Computed values

| compound | space group | case | method | remark | formation enthalpy [eV] |
|---|---|---|---|---|---|
| BaSrAl4O8 | Imm2 | neutral Li interstitial, 28-atom cell, from the pure elements | HSE | doubtful: it includes the strain energy of another functional's geometry | 1.90 |
| Zn2PBr | P-4m2 | neutral Br vacancy, 32-atom cell, from the pure elements | HSE | doubtful: it includes the strain energy of another functional's geometry | 3.67 |
| Ag6Cu5Al | Amm2, No. 38 | neutral B in an interstitial position (B(i)), 36-atom host supercell, chemical potentials taken from the elemental phases | r²SCAN+D4 | - | 1.31 |
| E-phase TiNiSi | - | neutral Si-on-Ni antisite (Si(Ni)), 24-atom host supercell, chemical potentials taken from the elemental phases | HSE | doubtful: it includes the strain energy of another functional's geometry | 1.37 |
| SrVNiAs2 | I-4m2, No. 119 | neutral Ni vacancy (Vac(Ni)), 25-atom host supercell, chemical potentials taken from the elemental phases | AM05 | doubtful: it includes the strain energy of another functional's geometry | 1.12 |
| InSb3S2Te4 | P1 | neutral Te vacancy (next to 1 S, 3 Sb and 2 Te), 30-atom cell, from the pure elements | rVV10 | - | 1.07 |
| BaLaAuTe3 | P21/m, No. 11 | neutral Te vacancy (V(Te)) (next to 3 Au, 2 Ba and 1 La), 24-atom host supercell, chemical potentials taken from the elemental phases | PET-OMat-S (machine-learned potential) | - | 1.69 |
| RuI3 | P63/mcm | neutral I interstitial, 24-atom cell, I-rich | r²SCAN+D3(BJ) | doubtful: the cells may differ in a second way, such as a distortion that only some of them made, so their differences needn't come from the stated change | 1.06 |
| Mg3Pt3Al2 | P63/mcm | neutral Mg-on-Pt antisite, 32-atom cell, from the pure elements | r²SCAN | - | 2.02 |
| La8Ge5Sb | I-4, No. 82 | neutral Ge vacancy (V(Ge)) (site 2 of 2), 28-atom host supercell, chemical potentials taken from the elemental phases | r²SCAN | - | 3.08 |
| NbMo3S2Se6 | Cm, No. 8 | neutral S-on-Se antisite (S(Se)) (site 2 of 6), 24-atom host supercell, chemical potentials taken from the elemental phases | r²SCAN+rVV10 | doubtful: it includes the strain energy of another functional's geometry | -0.48 |
| SrCa5Ag6 | P2/m | neutral Ag vacancy (next to 6 Ag, 6 Ca and 2 Sr), 24-atom cell, from the pure elements | r²SCAN | - | 0.63 |
| Mg2Ag5Cu | Pbam, No. 55 | neutral Mg self-interstitial (Mg(i)), 32-atom host supercell, chemical potentials taken from the elemental phases | HSE | doubtful: it includes the strain energy of another functional's geometry | 2.10 |
| Ti3MoSi4 | Cmc21, No. 36 | neutral B in an interstitial position (B(i)), 32-atom host supercell, chemical potentials taken from the elemental phases | r²SCAN | - | 1.14 |
| LaAu5Ga2Sn | P4/mmm, No. 123 | neutral Au vacancy (V(Au)) (8-fold site), 36-atom host supercell, chemical potentials taken from the elemental phases | AM05 | doubtful: it includes the strain energy of another functional's geometry | 1.20 |
| Hf2ZrS4Se2 | P3m1, No. 156 | neutral S self-interstitial (S(i)), 36-atom host supercell, chemical potentials taken from the elemental phases | r²SCAN | doubtful: it includes the strain energy of another functional's geometry | 1.46 |